{"compound": "Cs2NaAlBr6", "space_group": "Fm-3m", "method": "MS0", "formation enthalpy [eV/atom]": -1.70}